Formula, Space group, System, Theory, Remark, Result
Mg3Sc3Pd2Au, P-62m, "(10-10) surface, 6.2 Å film", r²SCAN, -, density of states within about 0.2 eV of the Fermi level 0.858 states/eV per atom
TiW3 (010), #71, film thickness 4.4 Å, HSE, -, density of states within about 0.2 eV of the Fermi level 0.793 states/eV per atom
Co2AsTe2, #194, "isolated sheet, 2-layer slab", HSE06+D3(BJ), -, density of states within about 0.2 eV of the Fermi level 0.172 states/eV per atom
Au3In4Sb2 (010), #71, film thickness 9.4 Å, GGA-PBEsol, -, density of states within about 0.2 eV of the Fermi level 0.382 states/eV per atom
PtPd2Ag6 (100), #12, film thickness 16.9 Å, r²SCAN, -, density of states within about 0.2 eV of the Fermi level 0.289 states/eV per atom
V5MoMn4, P4/mmm, "(101) surface, 8.5 Å film", GGA-PBEsol, -, density of states within about 0.2 eV of the Fermi level 0.908 states/eV per atom
TaWO4 (100), #31, film thickness 4.1 Å, LDA, -, density of states within about 0.2 eV of the Fermi level 0.251 states/eV per atom
Au8AgZn6, -, "(0001)-oriented film, thickness ≈ 11 Å, indices referred to the ordered cell, Cu substituted for the outermost Au", GGA-PBEsol, doubtful, density of states within about 0.2 eV of the Fermi level 0.334 states/eV per atom
FeCo4Ni, #156, -, HSE, "doubtful: the run may have ended in a false, metastable or unconverged electronic or spin state", density of states within about 0.2 eV of the Fermi level 0.412 states/eV per atom; spin polarisation near the Fermi level -51.43 %; largest spin moment on one atom 3.030 μB
V5Ge, Cmmm, "(010) surface, 12.2 Å film", optB88-vdW, -, density of states within about 0.2 eV of the Fermi level 1.233 states/eV per atom
Hf6ZnSn2 (10-10), #189, film thickness 6.6 Å, r2SCAN+SOC, -, density of states within about 0.2 eV of the Fermi level 1.299 states/eV per atom
BaSc2As2 (101), #139, film thickness 12.5 Å, vdW-DF-cx, -, density of states within about 0.2 eV of the Fermi level 1.092 states/eV per atom
Mo4Cr (110), #87, film thickness 9.7 Å, HISS, -, density of states within about 0.2 eV of the Fermi level 0.616 states/eV per atom
ZrNb3C2N2 (110), #123, film thickness 11.1 Å, SG4, doubtful, density of states within about 0.2 eV of the Fermi level 0.353 states/eV per atom
Ti2WB2, -, "(100) film, about 9 Å thick (on the ordered crystal's own axes), with Zr for the outermost Ti", HSE, -, density of states within about 0.2 eV of the Fermi level 0.426 states/eV per atom
LaNiAgSi2, P4/nmm, -, GGA-PBEsol, -, density of states within about 0.2 eV of the Fermi level 0.349 states/eV per atom; shear modulus (Hill average) 69.98 GPa; Young's modulus (Hill average) 176.4 GPa; elastic constant C11 211.7 GPa; elastic constant C12 62.08 GPa; elastic constant C13 90.35 GPa
LaSc2Al3, #123, -, LDA, -, density of states within about 0.2 eV of the Fermi level 0.539 states/eV per atom
Rh2CoAl (11-20), #156, film thickness 5.4 Å, HSE, -, density of states within about 0.2 eV of the Fermi level 0.335 states/eV per atom; spin polarisation near the Fermi level -25.14 %; largest spin moment on one atom 2.177 μB
Au2Ag (100), #62, film thickness 11.6 Å, vdW-DF-C09, -, density of states within about 0.2 eV of the Fermi level 0.307 states/eV per atom
WP2 (010), #12, film thickness 7.9 Å, SOGGA, -, density of states within about 0.2 eV of the Fermi level 0.536 states/eV per atom
Ca2In, Pnma, "(010) surface, 5.3 Å film", rev-vdW-DF2, -, density of states within about 0.2 eV of the Fermi level 0.777 states/eV per atom
Ca4AlSn3 (101), #140, film thickness 13.3 Å, r²SCAN, -, density of states within about 0.2 eV of the Fermi level 0.271 states/eV per atom
HfNb2CN2 (110), #107, film thickness 8.9 Å, r²SCAN, -, density of states within about 0.2 eV of the Fermi level 0.322 states/eV per atom
ZrV3C4, R-3m, "(11-20) surface, 4.5 Å film", r²SCAN, -, density of states within about 0.2 eV of the Fermi level 0.493 states/eV per atom
BaPdAg2Ga4, R-3m, -, HSE, -, density of states within about 0.2 eV of the Fermi level 0.347 states/eV per atom
Zr3Au2Zn4, C2/m, -, HSE, -, density of states within about 0.2 eV of the Fermi level 0.551 states/eV per atom
Ti2TaMo6 (100), #12, film thickness 7.7 Å, vdW-DF2, -, density of states within about 0.2 eV of the Fermi level 1.154 states/eV per atom
TaMoSi (010), #46, film thickness 12.0 Å, r²SCAN, -, density of states within about 0.2 eV of the Fermi level 0.736 states/eV per atom
Sc4RuCo (100), #97, film thickness 9.4 Å, r²SCAN, -, density of states within about 0.2 eV of the Fermi level 0.810 states/eV per atom
VGaO2 (11-20), #166, film thickness 6.9 Å, GGA-PBEsol, -, density of states within about 0.2 eV of the Fermi level 0.571 states/eV per atom
Ag7Cu2 (100), #12, film thickness 13.0 Å, BEEF-vdW, -, density of states within about 0.2 eV of the Fermi level 0.295 states/eV per atom
Ni2Se3S, #12, "isolated sheet, 2-layer slab", MS0, -, density of states within about 0.2 eV of the Fermi level 0.449 states/eV per atom